Relaxed structures from a DFT study of these cases:
- bis(ethylcyclopentadienyl)ruthenium adsorbed on a disordered RuO2 layer on Ru(0001), with 3.8 OH per nm² (a model of ruthenium's native oxide)
- the reaction Ru(EtCp)2 → C14H17Ru* + H* (by C-H scission; Ru(EtCp)2 = bis(ethylcyclopentadienyl)ruthenium) on a disordered RuO2 layer on Ru(0001), with 3.8 OH per nm² (a model of ruthenium's native oxide)
- the reaction Ru(EtCp)2 → Ru(EtCp)* + EtCp* (Ru(EtCp)2 = bis(ethylcyclopentadienyl)ruthenium) on a disordered RuO2 layer on Ru(0001), with 3.8 OH per nm² (a model of ruthenium's native oxide)
- the reaction O-H* + Ru(EtCp)2 → O-Ru(EtCp)* + EtCpH (Ru(EtCp)2 = bis(ethylcyclopentadienyl)ruthenium) on a disordered RuO2 layer on Ru(0001), with 3.8 OH per nm² (a model of ruthenium's native oxide)

They can include metastable forms and reference structures, such as a clean host or a free molecule. Learned potentials proposed many of the starting structures, and made any amorphous part.

A slab (C14H24O35Ru92, net moment 3.2 μB), relaxed in r2SCAN+rVV10 with the first 25 atoms held:
165
Lattice="13.485 0 0 -6.7425 11.6784 0 0 0 32.5" pbc="T T F"
Ru 1.348 0.779 6
Ru 4.045 0.779 6
Ru 6.742 0.779 6
Ru 9.44 0.779 6
Ru 12.136 0.779 6
Ru 0 3.114 6
Ru 2.697 3.114 6
Ru 5.394 3.114 6
Ru 8.091 3.114 6
Ru 10.788 3.114 6
Ru -1.348 5.45 6
Ru 1.348 5.45 6
Ru 4.045 5.45 6
Ru 6.742 5.45 6
Ru 9.44 5.45 6
Ru -2.697 7.786 6
Ru 0 7.786 6
Ru 2.697 7.786 6
Ru 5.394 7.786 6
Ru 8.091 7.786 6
Ru -4.045 10.121 6
Ru -1.348 10.121 6
Ru 1.348 10.121 6
Ru 4.045 10.121 6
Ru 6.742 10.121 6
Ru 5.386 1.561 8.03
Ru 1.338 3.899 8.027
Ru 4.035 3.901 8.041
Ru 9.432 3.879 8.013
Ru -2.68 6.225 8.022
Ru -0.017 6.244 8.034
Ru -4.043 8.546 8.039
Ru -1.345 8.57 8.048
Ru 1.354 8.568 8.036
Ru 6.743 8.559 8.017
Ru -5.373 10.916 8.039
Ru -2.701 10.89 8.039
Ru 0.006 1.537 8.068
Ru 8.098 1.548 8.066
Ru 10.782 1.544 8.072
Ru 2.667 1.565 8.074
Ru -1.359 3.895 8.057
Ru 6.745 3.882 8.062
Ru 2.73 6.236 8.053
Ru 5.411 6.208 8.075
Ru 8.073 6.236 8.054
Ru 4.073 8.59 8.067
Ru -0.001 10.893 8.059
Ru 2.714 10.887 8.103
Ru 5.392 10.914 8.069
Ru 9.439 5.419 10.034
Ru 1.345 5.527 10.03
Ru 6.684 0.755 10.112
Ru 4.034 0.872 10.103
Ru 5.386 3.088 10.108
Ru 8.095 3.059 10.113
Ru 10.741 3.093 10.057
Ru -0.031 3.188 10.075
Ru 2.603 3.169 10.138
Ru 6.774 5.36 10.148
Ru -2.688 7.739 10.082
Ru 5.429 7.696 10.145
Ru -0.016 7.797 10.113
Ru 2.776 7.793 10.101
Ru 8.167 7.781 10.123
Ru 1.25 10.028 10.149
Ru -3.994 10.067 10.103
Ru 6.822 10.254 10.062
Ru 1.309 0.83 10.225
Ru 9.433 0.85 10.201
Ru 12.165 0.811 10.182
Ru -1.302 5.439 10.168
Ru 4.102 5.454 10.161
Ru -1.301 10.126 10.156
Ru 4.255 10.052 10.284
O 2.608 10.768 11.388
O -0.584 4.27 11.771
O -2.705 9.897 11.82
O 8.88 2.178 11.946
O 6.578 0.573 12.036
O 3.99 1.314 11.979
O 9.504 5.111 11.952
O 1.196 6.09 11.999
O 5.698 7.389 12.047
O 2.244 3.472 12.108
O 8.46 7.661 12.12
O 2.988 7.965 12.074
O 11.893 1.111 12.206
Ru 6.822 8.926 12.241
O 5.08 9.96 12.236
O 1.294 1.02 12.258
Ru 4.115 3.275 12.346
O 6.881 4.804 12.286
Ru -3.916 11.508 12.345
O 4.16 5.293 12.408
Ru 6.524 11.362 12.379
Ru 6.856 2.471 12.459
Ru -2.987 8.047 12.616
Ru -2.149 5.505 12.704
Ru -0.265 7.492 12.668
Ru 1.692 9.378 12.672
Ru -0.801 10.448 12.786
O -5.399 10.261 12.905
Ru 0.862 4.553 13.156
Ru 8.252 5.871 13.248
O 10.997 3.683 13.313
Ru 2.669 6.456 13.254
Ru 5.792 5.993 13.49
O 5.337 2.748 13.564
O -1.423 8.705 13.582
Ru 12.064 2.099 13.818
Ru 9.312 2.782 13.766
O -0.539 5.837 13.785
O -3.388 6.545 13.808
O 1.301 7.834 13.826
O 0.765 10.563 13.808
O -2.436 11.273 13.869
O 0.119 3.022 14.041
H 4.554 0.5 14.118
H 7.741 0.765 14.112
O 7.647 1.735 14.231
O 8.428 4.288 14.337
O 7.142 7.059 14.322
O 12.886 0.287 14.393
O 4.283 6.992 14.438
O 2.267 4.927 14.615
H 5.439 11.431 14.784
O 10.54 1.922 14.89
H -4.048 8.563 14.894
H 6.31 4.123 14.997
O 5.67 4.851 15.02
H 4.215 6.546 15.296
H 1.819 5.266 15.401
H 6.984 9.341 15.656
C -4.286 9.087 15.809
H -2.327 6.015 15.955
H -1.459 10.009 16.061
C 7.893 9.49 16.218
H 10.749 4.341 16.32
H 8.563 5.364 16.332
H -1.644 8.294 16.281
H -1.095 4.922 16.593
C -2.149 5.199 16.656
C -1.861 9.257 16.751
C -3.343 9.442 16.822
C 8.472 5.823 17.305
H 6.294 6.292 17.388
C -5.472 10.086 17.507
Ru 8.65 7.998 17.615
C 7.262 6.332 17.865
C -4.092 10.05 17.877
H -0.096 9.152 17.994
C -2.525 5.597 18.077
C -1.16 9.367 18.098
H 7.207 10.496 18.097
C 9.54 6.048 18.225
H -1.859 6.387 18.437
H -1.253 10.372 18.514
H -2.369 4.745 18.75
H -1.585 8.666 18.821
H -3.682 10.414 18.807
C 7.572 6.882 19.146
C 8.976 6.717 19.359
H 6.874 7.34 19.829
H -3.957 7.034 20.233

A slab (C14H24O35Ru92, net moment 5 μB), relaxed in r2SCAN+rVV10 with the first 25 atoms held:
165
Lattice="13.485 0 0 -6.7425 11.6784 0 0 0 32.5" pbc="T T F"
Ru 1.348 0.779 6
Ru 4.045 0.779 6
Ru 6.742 0.779 6
Ru 9.44 0.779 6
Ru 12.136 0.779 6
Ru 0 3.114 6
Ru 2.697 3.114 6
Ru 5.394 3.114 6
Ru 8.091 3.114 6
Ru 10.788 3.114 6
Ru -1.348 5.45 6
Ru 1.348 5.45 6
Ru 4.045 5.45 6
Ru 6.742 5.45 6
Ru 9.44 5.45 6
Ru -2.697 7.786 6
Ru 0 7.786 6
Ru 2.697 7.786 6
Ru 5.394 7.786 6
Ru 8.091 7.786 6
Ru -4.045 10.121 6
Ru -1.348 10.121 6
Ru 1.348 10.121 6
Ru 4.045 10.121 6
Ru 6.742 10.121 6
Ru 5.386 1.563 8.033
Ru 1.337 3.899 8.027
Ru 4.032 3.902 8.038
Ru 9.431 3.88 8.013
Ru -2.681 6.224 8.024
Ru -0.021 6.243 8.03
Ru -4.042 8.543 8.044
Ru -1.351 8.563 8.044
Ru 6.742 8.556 8.017
Ru -5.372 10.917 8.031
Ru -2.703 10.896 8.027
Ru 0.005 1.54 8.066
Ru 8.097 1.55 8.065
Ru 10.783 1.546 8.072
Ru 2.667 1.568 8.072
Ru -1.361 3.898 8.057
Ru 6.743 3.882 8.061
Ru 2.729 6.244 8.059
Ru 5.41 6.21 8.078
Ru 8.072 6.237 8.055
Ru 1.361 8.574 8.052
Ru 4.071 8.583 8.074
Ru 0.011 10.894 8.065
Ru 2.71 10.886 8.092
Ru 5.394 10.916 8.06
Ru 9.433 5.417 10.037
Ru 1.342 5.533 10.032
Ru 6.83 10.249 10.049
Ru 6.687 0.755 10.114
Ru 4.035 0.863 10.097
Ru 5.382 3.092 10.108
Ru 8.092 3.058 10.114
Ru 10.741 3.093 10.057
Ru -0.035 3.188 10.073
Ru 2.599 3.166 10.137
Ru 6.769 5.354 10.147
Ru -2.695 7.729 10.096
Ru -0.008 7.805 10.111
Ru 2.773 7.801 10.134
Ru 8.163 7.78 10.127
Ru -3.969 10.06 10.101
Ru -1.304 10.144 10.11
Ru 1.306 0.836 10.217
Ru 9.433 0.849 10.199
Ru 12.163 0.81 10.177
Ru -1.308 5.445 10.168
Ru 4.096 5.453 10.162
Ru 5.419 7.687 10.163
Ru 1.248 10.029 10.185
Ru 4.257 10.055 10.257
O 2.623 10.79 11.382
O -0.618 4.269 11.768
O -2.807 9.858 11.841
O 8.867 2.162 11.948
O 6.604 0.532 12.037
O 3.982 1.302 11.975
O 9.481 5.102 11.954
O 1.173 6.097 12.002
O 2.212 3.462 12.096
O 5.67 7.386 12.08
O 8.434 7.625 12.137
O 2.925 7.988 12.14
O 5.084 9.96 12.138
O 11.874 1.088 12.201
Ru 6.817 8.92 12.222
O 1.278 1.026 12.252
Ru 4.084 3.275 12.341
O 6.864 4.784 12.278
Ru -3.939 11.511 12.345
Ru 6.837 2.456 12.438
O 4.111 5.298 12.402
Ru 6.52 11.357 12.37
Ru -0.292 7.48 12.614
Ru -2.177 5.488 12.714
Ru -3.067 8.017 12.651
Ru -0.908 10.413 12.698
Ru 1.764 9.457 12.832
O -5.412 10.247 12.914
Ru 0.833 4.53 13.137
O 10.973 3.669 13.314
Ru 8.23 5.835 13.266
Ru 2.638 6.424 13.293
O 5.31 2.718 13.536
Ru 5.771 5.938 13.502
O -1.446 8.692 13.589
H 3.408 11.15 13.559
Ru 12.048 2.083 13.815
Ru 9.295 2.764 13.773
O -0.554 5.831 13.773
O -3.415 6.511 13.851
O 1.2 7.906 13.93
O 0.515 10.509 13.95
O -2.468 11.261 13.874
O 0.1 3.011 14.042
H 4.559 0.487 14.083
H 7.653 0.756 14.082
H 4.838 8.919 14.056
O 7.61 1.723 14.227
C 3.15 10.39 14.303
O 12.909 0.297 14.378
O 8.407 4.26 14.353
O 7.111 6.993 14.361
O 4.239 6.776 14.532
O 2.271 4.823 14.575
C 4.258 9.529 14.72
H 5.521 11.378 14.796
O 10.533 1.92 14.896
H 6.425 4.112 14.994
O 5.687 4.742 14.992
H 4.185 6.193 15.307
Ru -0.12 8.919 15.347
H 1.834 5.093 15.392
C 2.638 10.947 15.58
H 1.841 11.666 15.676
H -0.454 5.26 15.931
C 4.417 9.586 16.077
H 7.183 9.972 16.079
H -2.1 7.168 16.387
H 5.759 7.969 16.365
H -2.601 9.832 16.352
C 3.417 10.501 16.598
C -1.418 7.943 16.708
C -1.688 9.361 16.685
H 1.612 6.518 16.841
C 5.474 8.895 16.871
C -0.134 5.212 16.974
C 6.727 9.763 17.049
H 0.464 4.309 17.112
C -0.501 10.035 17.101
H -0.366 11.105 17.146
C -0.073 7.746 17.152
C 0.651 6.456 17.37
C 0.495 9.045 17.388
H 6.483 10.72 17.516
H -1.028 5.108 17.592
H 3.328 10.788 17.639
H 1.508 9.232 17.706
H 7.464 9.253 17.672
H 5.076 8.629 17.856
H 0.918 6.402 18.433

A slab (C14H24O35Ru92, net moment 2.2 μB), relaxed in r2SCAN+rVV10 with the first 25 atoms held:
165
Lattice="13.485 0 0 -6.7425 11.6784 0 0 0 32.5" pbc="T T F"
Ru 1.348 0.779 6
Ru 4.045 0.779 6
Ru 6.742 0.779 6
Ru 9.44 0.779 6
Ru 12.136 0.779 6
Ru 0 3.114 6
Ru 2.697 3.114 6
Ru 5.394 3.114 6
Ru 8.091 3.114 6
Ru 10.788 3.114 6
Ru -1.348 5.45 6
Ru 1.348 5.45 6
Ru 4.045 5.45 6
Ru 6.742 5.45 6
Ru 9.44 5.45 6
Ru -2.697 7.786 6
Ru 0 7.786 6
Ru 2.697 7.786 6
Ru 5.394 7.786 6
Ru 8.091 7.786 6
Ru -4.045 10.121 6
Ru -1.348 10.121 6
Ru 1.348 10.121 6
Ru 4.045 10.121 6
Ru 6.742 10.121 6
Ru 5.379 1.559 8.049
Ru 1.35 3.891 8.043
Ru 9.437 3.886 8
Ru -2.683 6.225 8.024
Ru -0.02 6.238 8.033
Ru 8.079 6.241 8.041
Ru -4.045 8.551 8.036
Ru -1.351 8.568 8.042
Ru 1.354 8.562 8.035
Ru 6.74 8.562 8.02
Ru -5.381 10.917 8.038
Ru -2.708 10.901 8.041
Ru -0.004 10.88 8.032
Ru 0.001 1.546 8.071
Ru 10.782 1.548 8.062
Ru 2.674 1.577 8.086
Ru 8.094 1.557 8.055
Ru -1.357 3.893 8.055
Ru 4.046 3.891 8.065
Ru 6.741 3.885 8.056
Ru 2.729 6.23 8.052
Ru 5.396 6.221 8.068
Ru 4.071 8.592 8.075
Ru 2.705 10.894 8.102
Ru 5.387 10.921 8.073
Ru 9.433 5.402 10.034
Ru 1.34 5.518 10.026
Ru 6.657 0.72 10.098
Ru 5.457 3.06 10.127
Ru 8.077 3.098 10.078
Ru 10.72 3.084 10.055
Ru -0.034 3.185 10.085
Ru 6.767 5.409 10.109
Ru -2.702 7.739 10.082
Ru -0.022 7.794 10.097
Ru 2.768 7.788 10.105
Ru 8.15 7.787 10.117
Ru 1.244 10.027 10.132
Ru -4.013 10.079 10.092
Ru -1.305 10.094 10.133
Ru 6.807 10.26 10.067
Ru 1.321 0.822 10.194
Ru 9.445 0.843 10.189
Ru 12.164 0.824 10.192
Ru 4.017 0.89 10.157
Ru 2.615 3.186 10.197
Ru -1.318 5.448 10.18
Ru 4.102 5.434 10.17
Ru 5.411 7.703 10.159
Ru 4.231 10.067 10.285
O 2.585 10.773 11.395
O -0.717 4.257 11.782
O -2.736 9.828 11.786
O 6.364 0.362 12.015
O 9.484 5.066 11.964
O 1.149 6.081 11.97
O 3.991 1.314 12.061
O 9.122 2.252 12.1
O 6.843 5.144 12.107
O 5.579 7.471 12.097
O 8.397 7.673 12.14
O 2.973 7.953 12.089
O 1.3 0.988 12.225
O 11.893 1.167 12.229
O 2.193 3.45 12.154
Ru 6.78 8.967 12.246
O 5.037 10 12.246
Ru 7.138 2.045 12.291
O 4.114 5.256 12.443
Ru 6.487 11.4 12.386
Ru -3.917 11.478 12.35
Ru 4.069 3.216 12.55
Ru -3.054 8.011 12.622
Ru 1.666 9.346 12.646
Ru -2.192 5.509 12.72
Ru -0.313 7.483 12.671
Ru -0.846 10.286 12.799
O -5.431 10.279 12.905
O 5.863 3.009 13.144
Ru 0.792 4.554 13.131
Ru 8.216 5.919 13.236
Ru 2.606 6.421 13.245
Ru 5.741 6.088 13.426
O -1.498 8.601 13.638
O 11.021 3.885 13.756
O -0.575 5.853 13.787
O -3.449 6.536 13.838
O 1.267 7.816 13.812
O 0.742 10.495 13.806
O -2.529 11.043 13.836
Ru 11.988 2.134 13.887
Ru 9.371 2.809 13.931
O 0.076 3.01 13.981
H 7.969 0.572 14.213
O 7.787 1.534 14.215
H 4.449 0.196 14.282
O 8.278 4.246 14.284
O 12.89 0.324 14.398
O 7.145 7.017 14.393
C 3.773 2.403 14.514
O 4.183 6.949 14.463
H 4.267 7.913 14.452
H 1.58 1.915 14.592
O 2.075 5.013 14.617
H 2.744 4.313 14.813
H 5.483 11.459 14.84
C 2.568 1.773 14.998
O 10.533 1.839 15.026
H 6.695 4.3 14.992
O 5.876 4.835 15.118
H 5.895 2.077 15.247
H 5.141 4.215 15.314
C 4.839 1.886 15.36
C 2.868 0.895 16.085
H -5.064 10.845 16.058
C 4.278 0.974 16.312
H 0.647 5.245 16.446
H 0.085 2.77 16.567
Ru 3.456 2.936 16.647
H 3.283 5.889 16.656
C -4.851 11.663 16.758
H 0.944 0.514 16.887
H -1.279 3.817 16.979
H 4.837 0.427 17.057
C -0.286 3.494 17.295
C 3.255 5.039 17.323
C 0.66 4.686 17.383
C 2.075 4.324 17.709
H 5.413 4.766 17.846
C 4.39 4.44 17.948
H -3.481 10.462 17.937
C -4.362 11.09 18.08
H 0.305 5.375 18.16
H -0.393 2.985 18.256
H -5.133 10.473 18.541
C 2.504 3.268 18.576
C 3.924 3.342 18.728
H 2.645 0.206 18.782
H 1.857 2.539 19.039
H 4.536 2.677 19.319

A slab (H6O35Ru91, net moment 3.9 μB), relaxed in r2SCAN+rVV10 with the first 25 atoms held:
132
Lattice="13.485 0 0 -6.7425 11.6784 0 0 0 32.5" pbc="T T F"
Ru 1.348 0.779 6
Ru 4.045 0.779 6
Ru 6.742 0.779 6
Ru 9.44 0.779 6
Ru 12.136 0.779 6
Ru 0 3.114 6
Ru 2.697 3.114 6
Ru 5.394 3.114 6
Ru 8.091 3.114 6
Ru 10.788 3.114 6
Ru -1.348 5.45 6
Ru 1.348 5.45 6
Ru 4.045 5.45 6
Ru 6.742 5.45 6
Ru 9.44 5.45 6
Ru -2.697 7.786 6
Ru 0 7.786 6
Ru 2.697 7.786 6
Ru 5.394 7.786 6
Ru 8.091 7.786 6
Ru -4.045 10.121 6
Ru -1.348 10.121 6
Ru 1.348 10.121 6
Ru 4.045 10.121 6
Ru 6.742 10.121 6
Ru 5.387 1.56 8.028
Ru 1.337 3.899 8.026
Ru 4.034 3.902 8.04
Ru 9.433 3.88 8.015
Ru -2.68 6.225 8.023
Ru -0.018 6.244 8.035
Ru -4.043 8.545 8.041
Ru -1.345 8.569 8.05
Ru 1.354 8.567 8.035
Ru 6.744 8.558 8.017
Ru -5.373 10.916 8.037
Ru -2.701 10.888 8.038
Ru 0.006 1.538 8.069
Ru 8.098 1.548 8.066
Ru 10.783 1.545 8.073
Ru 2.665 1.565 8.07
Ru -1.359 3.895 8.059
Ru 6.746 3.882 8.061
Ru 2.73 6.235 8.053
Ru 5.411 6.208 8.075
Ru 8.074 6.236 8.056
Ru 4.073 8.589 8.066
Ru -0.001 10.894 8.059
Ru 2.715 10.888 8.102
Ru 5.393 10.914 8.069
Ru 9.44 5.421 10.038
Ru 1.346 5.527 10.03
Ru 6.684 0.756 10.111
Ru 4.034 0.871 10.095
Ru 5.392 3.087 10.099
Ru 8.095 3.058 10.114
Ru 10.743 3.093 10.059
Ru -0.031 3.189 10.077
Ru 2.6 3.168 10.134
Ru 6.773 5.359 10.149
Ru -2.688 7.738 10.088
Ru 5.432 7.696 10.145
Ru -0.014 7.797 10.113
Ru 2.775 7.794 10.097
Ru 8.167 7.781 10.129
Ru 1.251 10.03 10.146
Ru -3.991 10.065 10.104
Ru 6.825 10.254 10.063
Ru 1.311 0.83 10.221
Ru 12.167 0.811 10.183
Ru 9.433 0.852 10.201
Ru -1.301 5.438 10.171
Ru 4.101 5.454 10.161
Ru -1.299 10.126 10.157
Ru 4.258 10.051 10.283
O 2.612 10.771 11.382
O -0.579 4.278 11.778
O -2.721 9.887 11.819
O 6.571 0.578 12.036
O 3.992 1.308 11.97
O 8.871 2.192 11.952
O 9.5 5.118 11.956
O 1.198 6.091 11.998
O 5.71 7.384 12.043
O 2.246 3.469 12.112
O 8.456 7.657 12.129
O 2.995 7.976 12.068
O 11.895 1.113 12.205
Ru 6.825 8.927 12.242
O 5.083 9.959 12.233
O 1.297 1.018 12.254
Ru 4.121 3.266 12.327
O 6.876 4.796 12.295
Ru -3.915 11.507 12.347
O 4.155 5.289 12.407
Ru 6.525 11.363 12.379
Ru 6.846 2.476 12.461
Ru -2.994 8.041 12.63
Ru -2.15 5.51 12.708
Ru -0.272 7.497 12.676
Ru 1.69 9.38 12.664
Ru -0.805 10.447 12.784
O -5.399 10.262 12.91
Ru 0.874 4.561 13.162
Ru 2.67 6.463 13.247
O 10.997 3.68 13.303
Ru 8.246 5.864 13.262
Ru 5.781 5.993 13.491
O 5.321 2.732 13.567
O -1.429 8.708 13.585
Ru 12.071 2.102 13.816
Ru 9.311 2.792 13.774
O -0.542 5.841 13.779
O -3.391 6.543 13.815
O 1.306 7.84 13.812
O 0.765 10.569 13.791
O -2.446 11.261 13.859
O 0.128 3.021 14.03
H 4.546 0.477 14.142
H 7.738 0.778 14.126
O 7.644 1.748 14.232
O 8.432 4.29 14.347
O 7.134 7.037 14.337
O 12.909 0.303 14.384
O 4.278 7.029 14.401
O 2.22 5.022 14.659
H 2.951 4.395 14.779
H 5.502 11.437 14.825
O 10.545 1.923 14.882
H 6.245 4.132 15.034
O 5.57 4.827 14.992
H 4.195 6.703 15.309

A slab (C7H14O35Ru92, net moment 2.3 μB), relaxed in r2SCAN+rVV10 with the first 25 atoms held:
148
Lattice="13.485 0 0 -6.7425 11.6784 0 0 0 32.5" pbc="T T F"
Ru 1.348 0.779 6
Ru 4.045 0.779 6
Ru 6.742 0.779 6
Ru 9.44 0.779 6
Ru 12.136 0.779 6
Ru 0 3.114 6
Ru 2.697 3.114 6
Ru 5.394 3.114 6
Ru 8.091 3.114 6
Ru 10.788 3.114 6
Ru -1.348 5.45 6
Ru 1.348 5.45 6
Ru 4.045 5.45 6
Ru 6.742 5.45 6
Ru 9.44 5.45 6
Ru -2.697 7.786 6
Ru 0 7.786 6
Ru 2.697 7.786 6
Ru 5.394 7.786 6
Ru 8.091 7.786 6
Ru -4.045 10.121 6
Ru -1.348 10.121 6
Ru 1.348 10.121 6
Ru 4.045 10.121 6
Ru 6.742 10.121 6
Ru 5.386 1.56 8.03
Ru 1.337 3.901 8.027
Ru 4.035 3.901 8.039
Ru 9.432 3.878 8.013
Ru -2.679 6.225 8.025
Ru -0.016 6.244 8.033
Ru -4.043 8.545 8.039
Ru -1.345 8.569 8.05
Ru 1.359 8.569 8.036
Ru 6.744 8.558 8.017
Ru -5.374 10.916 8.039
Ru -2.702 10.889 8.038
Ru 0.004 1.537 8.068
Ru 8.098 1.548 8.066
Ru 10.782 1.545 8.072
Ru 2.667 1.565 8.073
Ru -1.361 3.896 8.058
Ru 6.743 3.882 8.061
Ru 2.727 6.235 8.052
Ru 5.411 6.209 8.074
Ru 8.073 6.236 8.054
Ru 4.072 8.588 8.07
Ru -0.002 10.892 8.058
Ru 2.713 10.888 8.102
Ru 5.391 10.913 8.069
Ru 9.434 5.417 10.033
Ru 1.344 5.529 10.036
Ru 6.681 0.754 10.111
Ru 4.032 0.871 10.103
Ru 5.385 3.086 10.108
Ru 8.091 3.058 10.113
Ru 10.743 3.095 10.058
Ru -0.034 3.187 10.075
Ru 2.602 3.167 10.133
Ru 6.772 5.36 10.146
Ru -2.69 7.739 10.088
Ru 5.429 7.696 10.146
Ru -0.011 7.798 10.111
Ru 2.772 7.788 10.108
Ru 8.166 7.781 10.124
Ru 1.25 10.031 10.145
Ru -3.996 10.065 10.103
Ru 6.821 10.252 10.063
Ru 1.305 0.829 10.221
Ru 12.162 0.808 10.181
Ru 9.431 0.853 10.201
Ru -1.304 5.44 10.167
Ru 4.1 5.457 10.156
Ru -1.303 10.127 10.159
Ru 4.254 10.049 10.284
O 2.608 10.774 11.382
O -0.59 4.251 11.784
O -2.707 9.9 11.82
O 8.867 2.174 11.95
O 9.476 5.1 11.949
O 6.565 0.58 12.035
O 3.985 1.313 11.98
O 1.2 6.064 12.013
O 5.695 7.389 12.049
O 2.227 3.443 12.089
O 8.452 7.657 12.124
O 2.976 7.958 12.093
O 11.882 1.094 12.204
Ru 6.82 8.923 12.242
O 5.076 9.955 12.235
O 1.285 1.014 12.256
Ru 4.104 3.28 12.342
O 6.876 4.802 12.287
Ru -3.921 11.508 12.341
O 4.162 5.303 12.375
Ru 6.52 11.354 12.379
Ru 6.845 2.478 12.455
Ru -0.266 7.465 12.636
Ru -2.999 8.051 12.62
Ru -2.179 5.492 12.683
Ru 1.681 9.385 12.66
Ru -0.81 10.46 12.787
O -5.4 10.256 12.909
Ru 0.852 4.515 13.169
O 10.985 3.668 13.297
Ru 8.242 5.869 13.255
Ru 2.68 6.428 13.274
Ru 5.791 5.991 13.491
O 5.324 2.754 13.557
O -1.415 8.697 13.559
Ru 12.049 2.078 13.816
Ru 9.296 2.786 13.768
O -0.574 5.832 13.761
O -3.393 6.544 13.803
O 1.26 7.858 13.807
O 0.766 10.581 13.794
O -2.457 11.264 13.872
H 4.531 0.486 14.136
H 7.724 0.774 14.11
O 0.105 2.989 14.078
O 7.629 1.742 14.234
O 8.428 4.295 14.349
O 7.136 7.053 14.329
O 12.874 0.271 14.394
O 2.489 4.697 14.422
O 4.293 6.982 14.45
H 5.435 11.399 14.776
O 10.524 1.919 14.888
H 6.369 4.16 15.009
O 5.667 4.829 15.001
H 4.231 6.542 15.313
H -1.929 4.806 15.536
Ru 1.55 5.608 15.733
H -0.76 7.287 16.146
H 1.667 8.376 16.353
C -2.23 4.875 16.581
H -2.662 5.865 16.733
C 0.062 6.874 16.711
H 10.47 4.139 16.757
C 1.36 7.448 16.811
C 0.084 5.589 17.343
H -0.662 3.608 17.363
C -1.046 4.624 17.502
C 2.21 6.537 17.53
H 3.249 6.69 17.781
C 1.415 5.391 17.852
H 1.763 4.497 18.35
H -1.37 4.681 18.549

A slab (C7H14O35Ru92, net moment 3.1 μB), relaxed in r2SCAN+rVV10 with the first 25 atoms held:
148
Lattice="13.485 0 0 -6.7425 11.6784 0 0 0 32.5" pbc="T T F"
Ru 1.348 0.779 6
Ru 4.045 0.779 6
Ru 6.742 0.779 6
Ru 9.44 0.779 6
Ru 12.136 0.779 6
Ru 0 3.114 6
Ru 2.697 3.114 6
Ru 5.394 3.114 6
Ru 8.091 3.114 6
Ru 10.788 3.114 6
Ru -1.348 5.45 6
Ru 1.348 5.45 6
Ru 4.045 5.45 6
Ru 6.742 5.45 6
Ru 9.44 5.45 6
Ru -2.697 7.786 6
Ru 0 7.786 6
Ru 2.697 7.786 6
Ru 5.394 7.786 6
Ru 8.091 7.786 6
Ru -4.045 10.121 6
Ru -1.348 10.121 6
Ru 1.348 10.121 6
Ru 4.045 10.121 6
Ru 6.742 10.121 6
Ru 5.387 1.562 8.03
Ru 1.337 3.897 8.026
Ru 4.036 3.903 8.041
Ru 9.432 3.881 8.014
Ru -2.68 6.225 8.024
Ru -0.021 6.242 8.036
Ru 2.729 6.237 8.049
Ru -4.043 8.545 8.04
Ru -1.346 8.569 8.048
Ru 1.36 8.569 8.039
Ru 6.744 8.558 8.02
Ru -5.375 10.916 8.039
Ru -2.702 10.889 8.038
Ru 0.004 1.54 8.069
Ru 8.099 1.549 8.068
Ru 10.784 1.544 8.069
Ru 2.667 1.564 8.069
Ru -1.357 3.899 8.058
Ru 6.744 3.882 8.064
Ru 5.411 6.209 8.076
Ru 8.073 6.236 8.055
Ru 4.074 8.588 8.069
Ru -0.003 10.895 8.055
Ru 2.713 10.89 8.102
Ru 5.391 10.913 8.069
Ru 9.441 5.419 10.038
Ru 1.346 5.526 10.028
Ru 6.686 0.756 10.111
Ru 4.035 0.868 10.097
Ru 5.377 3.09 10.108
Ru 8.098 3.063 10.114
Ru 10.741 3.093 10.054
Ru -0.028 3.187 10.079
Ru 2.608 3.164 10.129
Ru 6.774 5.359 10.15
Ru -2.69 7.737 10.087
Ru -0.005 7.801 10.104
Ru 2.776 7.795 10.107
Ru 8.167 7.778 10.128
Ru 1.248 10.036 10.137
Ru -3.995 10.066 10.103
Ru 6.821 10.253 10.064
Ru 1.306 0.829 10.215
Ru 9.436 0.85 10.201
Ru 12.163 0.808 10.184
Ru -1.309 5.45 10.187
Ru 4.097 5.453 10.157
Ru 5.426 7.692 10.153
Ru -1.304 10.129 10.152
Ru 4.252 10.05 10.284
O 2.597 10.754 11.401
O -0.648 4.243 11.764
O -2.71 9.896 11.819
O 6.581 0.57 12.037
O 3.999 1.293 11.977
O 8.886 2.195 11.957
O 9.535 5.123 11.966
O 1.181 6.049 11.994
O 2.242 3.426 12.099
O 5.689 7.38 12.057
O 8.445 7.653 12.13
O 2.986 7.971 12.086
O 11.87 1.097 12.209
Ru 6.812 8.92 12.241
O 5.069 9.952 12.231
O 1.283 1.006 12.251
O 6.885 4.801 12.288
Ru -3.925 11.502 12.346
Ru 4.115 3.252 12.352
O 4.141 5.281 12.426
Ru 6.508 11.355 12.379
Ru 6.857 2.47 12.458
Ru -0.285 7.464 12.613
Ru -3.005 8.05 12.626
Ru 1.685 9.395 12.644
Ru -2.165 5.494 12.761
Ru -0.811 10.456 12.786
O -5.412 10.255 12.905
Ru 0.873 4.486 13.134
Ru 8.253 5.864 13.262
Ru 2.659 6.412 13.277
O 10.992 3.703 13.412
Ru 5.79 5.979 13.499
O 5.338 2.733 13.566
O -1.415 8.696 13.556
Ru 12.037 2.073 13.835
Ru 9.3 2.781 13.796
O -0.472 5.826 13.831
O -3.401 6.562 13.839
O 1.262 7.815 13.823
O 0.747 10.55 13.815
O -2.467 11.251 13.883
O 0.113 2.966 14.015
H 7.732 0.756 14.102
H 4.519 0.472 14.154
O 7.635 1.723 14.23
O 7.137 7.034 14.343
O 12.861 0.26 14.393
O 8.421 4.289 14.364
O 4.265 6.931 14.474
O 2.156 4.946 14.582
H 5.419 11.389 14.771
O 10.514 1.892 14.914
H 6.372 4.149 15.021
O 5.662 4.81 15.007
H 4.203 6.437 15.307
Ru 1.07 6.457 15.444
H -2.298 8.178 15.846
H -2.005 5.678 16.109
H -3.691 7.408 16.592
C -2.637 7.644 16.735
H -0.11 8.77 16.786
C -1.837 6.367 16.945
C 0.336 7.814 17.017
C -0.366 6.581 17.096
C 1.743 7.558 17.132
H 2.531 8.296 17.089
C 0.616 5.539 17.294
C 1.915 6.149 17.339
H 0.398 4.486 17.394
H 2.856 5.633 17.465
H -2.548 8.311 17.595
H -2.187 5.837 17.838
